Simulation summary

- Co2NiPt (No. 139): PBEsol+DMFT largest lasting moment of a d shell in the paramagnet 1.250 μB, largest instantaneous moment of a d shell 1.780 μB, mass enhancement of the quasiparticles 2.861
- In4IrNi (No. 123), at the lattice parameters of IrNiSn4: PBEsol+DMFT largest lasting moment of a d shell in the paramagnet 0.036 μB, largest instantaneous moment of a d shell 0.936 μB, mass enhancement of the quasiparticles 1.063
- Rh2Sc3 (No. 164), at the lattice parameters of Sc3Pt2: PBEsol+DMFT largest lasting moment of a d shell in the paramagnet 0.000 μB, largest instantaneous moment of a d shell 1.159 μB, mass enhancement of the quasiparticles 1.008
- MoIr3 (P63/mmc): PBEsol+DMFT largest lasting moment of a d shell in the paramagnet 0.077 μB, largest instantaneous moment of a d shell 1.758 μB, mass enhancement of the quasiparticles 1.034
- ordered Ba0.5Sr0.5NiO3 (No. 225): PBEsol+DMFT largest lasting moment of a d shell in the paramagnet 0.109 μB, largest instantaneous moment of a d shell 1.235 μB, mass enhancement of the quasiparticles 1.186
- NiSi (No. 12): PBEsol+DMFT largest lasting moment of a d shell in the paramagnet 0.024 μB, largest instantaneous moment of a d shell 0.965 μB, mass enhancement of the quasiparticles 1.122
- NiSc (No. 221): PBEsol+DMFT largest lasting moment of a d shell in the paramagnet 0.000 μB, largest instantaneous moment of a d shell 0.714 μB, mass enhancement of the quasiparticles 1.013
- Ag2AuSe4TiTl (No. 111): PBEsol+DMFT largest lasting moment of a d shell in the paramagnet 0.032 μB, largest instantaneous moment of a d shell 1.521 μB
- ReNiPdSe6 (P312), on the lattice of MnNiPdSe6: PBEsol+DMFT largest lasting moment of a d shell in the paramagnet 0.130 μB, largest instantaneous moment of a d shell 1.086 μB, mass enhancement of the quasiparticles 1.061
- HfN2Ti2 (No. 12): PBEsol+DMFT largest lasting moment of a d shell in the paramagnet 0.084 μB, largest instantaneous moment of a d shell 1.505 μB, mass enhancement of the quasiparticles 1.142
- full-Heusler Co2GaTi, under biaxial strain of +4.5% in the (001) plane, other dimensions fixed: PBEsol+DMFT largest lasting moment of a d shell in the paramagnet 0.446 μB, largest instantaneous moment of a d shell 1.582 μB, mass enhancement of the quasiparticles 1.905
- CNb (No. 63): PBEsol+DMFT largest lasting moment of a d shell in the paramagnet 0.072 μB, largest instantaneous moment of a d shell 1.659 μB, mass enhancement of the quasiparticles 1.057
- CuO (No. 131), +2.4% uniaxial deformation along [001], cell otherwise fixed: PBEsol+DMFT largest lasting moment of a d shell in the paramagnet 0.838 μB, largest instantaneous moment of a d shell 0.939 μB
- Ni2Sc2Sn (No. 65): PBEsol+DMFT largest lasting moment of a d shell in the paramagnet 0.048 μB, largest instantaneous moment of a d shell 0.992 μB, mass enhancement of the quasiparticles 1.105
- Sc4Ni3PtSb4 (P-43m): PBEsol+DMFT largest lasting moment of a d shell in the paramagnet 0.032 μB, largest instantaneous moment of a d shell 0.957 μB
- CuAu-I-type MnPt: PBEsol+DMFT largest lasting moment of a d shell in the paramagnet 3.937 μB, largest instantaneous moment of a d shell 4.040 μB
- AlV2 (No. 139): PBEsol+DMFT largest lasting moment of a d shell in the paramagnet 0.279 μB, largest instantaneous moment of a d shell 1.912 μB, mass enhancement of the quasiparticles 1.354
- MnTlSn (I4mm): PBEsol+DMFT largest lasting moment of a d shell in the paramagnet 3.490 μB, largest instantaneous moment of a d shell 3.625 μB
- Nb2RuNiSn2 (I-42d): PBEsol+DMFT largest lasting moment of a d shell in the paramagnet 0.037 μB, largest instantaneous moment of a d shell 1.744 μB
- F6MnTi (No. 225), uniaxially strained by -2% along [111]: PBEsol+DMFT largest lasting moment of a d shell in the paramagnet 4.905 μB, largest instantaneous moment of a d shell 4.914 μB
- FeVF6 (Fm-3m): PBEsol+DMFT (remark: not the ground state) largest lasting moment of a d shell in the paramagnet 4.837 μB, largest instantaneous moment of a d shell 4.853 μB
- AsNbP2Ta2 (No. 38): PBEsol+DMFT largest lasting moment of a d shell in the paramagnet 0.000 μB, largest instantaneous moment of a d shell 1.717 μB, mass enhancement of the quasiparticles 1.031
- Nb3Rh (No. 223): PBEsol+DMFT largest lasting moment of a d shell in the paramagnet 0.109 μB, largest instantaneous moment of a d shell 1.732 μB, mass enhancement of the quasiparticles 1.125
- Ni6TaV (No. 65): PBEsol+DMFT largest lasting moment of a d shell in the paramagnet 0.355 μB, largest instantaneous moment of a d shell 1.928 μB, mass enhancement of the quasiparticles 1.372
- BiCuO4 (No. 65), -1% (001) biaxial strain: PBEsol+DMFT largest lasting moment of a d shell in the paramagnet 0.338 μB, largest instantaneous moment of a d shell 0.987 μB, mass enhancement of the quasiparticles 1.530
- BaRuN (P42/mmc): PBEsol+DMFT largest lasting moment of a d shell in the paramagnet 0.477 μB, largest instantaneous moment of a d shell 1.590 μB, mass enhancement of the quasiparticles 1.591
- Heusler Co2FeGa, uniaxially strained by +0.75% along [111]: PBEsol+DMFT largest lasting moment of a d shell in the paramagnet 2.605 μB, largest instantaneous moment of a d shell 2.805 μB
- La2NO3Pd2 (No. 69): PBEsol+DMFT largest lasting moment of a d shell in the paramagnet 0.143 μB, largest instantaneous moment of a d shell 0.930 μB, mass enhancement of the quasiparticles 1.367
- CaRhN (P4/mmm): PBEsol+DMFT largest lasting moment of a d shell in the paramagnet 0.067 μB, largest instantaneous moment of a d shell 1.228 μB, mass enhancement of the quasiparticles 1.116
- Cr6AlGa2C3 (C2/m): PBEsol+DMFT largest lasting moment of a d shell in the paramagnet 0.500 μB, largest instantaneous moment of a d shell 1.971 μB, mass enhancement of the quasiparticles 1.439
- GeNi2O4 (No. 227): PBEsol+DMFT largest lasting moment of a d shell in the paramagnet 1.874 μB, largest instantaneous moment of a d shell 1.907 μB
- HfMo3N4 (Pm-3m): PBEsol+DMFT largest lasting moment of a d shell in the paramagnet 0.290 μB, largest instantaneous moment of a d shell 1.711 μB, mass enhancement of the quasiparticles 1.276